LDA run on Pt3Cd2 (P-3m1, no. 164) finished: volume = 16.0 Å³/atom
HSE06 run on ScGaN2 (Cm) finished: volume = 12.5 Å³/atom
BEEF-vdW run on Sr2AuO2Br (R-3m, no. 166) finished: volume = 24.4 Å³/atom
r2SCAN run on LiYCu4 (F-43m, no. 216) finished: volume = 14.9 Å³/atom
PET-OMAD-S (machine-learned potential) run on HgZnSe2 (Pmn21) finished: volume = 25.3 Å³/atom
LDA run on LaCdAsO (P4/nmm) finished: volume = 19.6 Å³/atom
PET-OMat-S (machine-learned potential) run on In3Al2N4As (R3m), -2% biaxial strain in the (10-10) plane finished: volume = 15.7 Å³/atom
r2SCAN run on HfNb3Ru2Zn2 (I4mm) finished: volume = 16.3 Å³/atom
SCAN+rVV10 run on Cu2VTe2S2 (Cmm2, no. 35) finished: volume = 23.5 Å³/atom
rSCAN run on RbNa2H3 (Immm, no. 71), ε_[001] = +0.75%, uniaxial finished: volume = 18.3 Å³/atom
r2SCAN run on InAsO4 (C2221) finished: volume = 14.8 Å³/atom
PBEsol run on Zn4SSe2Te (Amm2) finished: volume = 22.9 Å³/atom